Simulation summary

[HSE] V3NiS6 (space group No. 148) (remark: doubtful): calculated electronic band gap = 0.0 eV
[r²SCANh] C2Cl3N (space group No. 36), at a pressure of 3 GPa: calculated electronic band gap = 5.4 eV
[TASK] C4F6 (space group R-3m), at 4.5 GPa (remark: doubtful): directional harmonic mean hole mass ⟨1/mh*⟩⁻¹ = 8.365 m0
[mBEEF] HfPd2Cu (space group No. 123): ΔEf = -0.6 eV/atom
[BEEF-vdW] IrNiSi (space group No. 129), at a pressure of 1.5 GPa: density of states N(E) averaged over approximately EF ± 0.2 eV = 0.814 states/eV per atom
[GGA-PBEsol] VTi2Si3C6 (space group No. 156), at a pressure of 6 GPa: density of states N(E) averaged over approximately EF ± 0.4 eV = 0.296 states/eV per atom
[r²SCAN] Ti2NbAl (space group No. 123): D_calc = 5.304 g/cc, average nearest-neighbour interatomic distance = 2.792 angstrom, lattice constant a = 3.296 angstrom, c-axis lattice parameter = 6.212 angstrom, average Nb-site bond length (14 nearest neighbors) = 2.976 angstrom
[HISS] TaCuAl (space group Imma) (remark: without LO-TO splitting): top zone-centre optical mode = 510 cm^-1
[rVV10] C16H11ClO (space group P1), +2.25% uniaxial strain along [010]: directional harmonic mean hole mass ⟨1/mh*⟩⁻¹ = 2.877 m0, E_strain = 0.106 meV per atom, σ_uniaxial (tensile > 0) = 0.179 GPa
[r²SCAN] NbSn3S5Se3 (space group No. 8): V/N = 25 Å³ per atom
[SevenNet-0 (machine-learned potential)] Ca4Mg2As2BiSb (space group No. 8), under uniaxial strain of +0.5% in the [001] direction: E_strain = 0.083 meV per atom, σ_uniaxial (tensile > 0) = 0.188 GPa
[r²SCAN] NiCu6Ge (space group No. 187), in the unit cell of PdCu6Ge: average nearest-neighbour interatomic distance = 2.572 angstrom, average Ni-site bond length (12 nearest neighbors) = 2.593 angstrom
[PBEsol+DMFT] Co2ZrSi2 (space group No. 139), under uniaxial strain of -2% in the [100] direction: calculated electronic band gap = 0.0 eV
[GGA-PBEsol] SrGeF6 (strontium hexafluorogermanate) (space group No. 166) (remark: without LO-TO splitting): top zone-centre optical mode = 633 cm^-1
[HSE] CoPt3Ni4 (space group No. 44), -1% (100) biaxial strain (remark: doubtful: the cells may be in different spin or electronic states, so their differences needn't come from the stated change): density of states N(E) averaged over approximately EF ± 0.2 eV = 0.295 states/eV per atom, spin polarization near the Fermi level = -39.05 %, maximum local spin moment = 2.375 Bohr magnetons
[PET-OMat-S (machine-learned potential)] CdBiSeS (space group No. 160): min. optical phonon freq. at Γ (imag. as negative) = 61.73 cm^-1
[N12] Co6Cu2AgAl6 (space group Fmmm) (remark: doubtful: it includes the strain energy of another functional's geometry): ΔEf = -0.2 eV/atom
[r²SCAN] Hf2Ni3CuAl2 (space group No. 156), at a pressure of 6 GPa: V/N = 14 Å³ per atom
[MS1] chalcopyrite copper thiogallate, -3% uniaxial deformation along [110], cell otherwise fixed: calculated electronic band gap = 1.3 eV; vs experiment: unstrained CuGaS2 (chalcopyrite, I-42d): band gap 2.43 eV (direct)
[r²SCAN] LiAlS2 (space group I-42d): directional harmonic mean hole mass ⟨1/mh*⟩⁻¹ = 0.761 m0
[BEEF-vdW] Fe5Pt4Ni4 (space group I4/m), at 8 GPa: net magnetization = 1.3 μB/atom
[GGA-PBEsol] FeNi2B (space group No. 62), +1% (001) biaxial strain: maximum distance from Ni to its first-shell neighbors = 2.017 angstrom, perpendicular strain ε⊥ along the (001) normal = -0.928 %
[r²SCAN+rVV10] C10H7Sb3 (space group No. 2): V/N = 15 Å³ per atom
[GGA-PBEsol] Fe3In2B2 (space group Cmmm), no spin: density of states N(E) averaged over approximately EF ± 0.4 eV = 1.183 states/eV per atom, ΔE relative to the FM-initialized calculation = 114.7 meV per Fe atom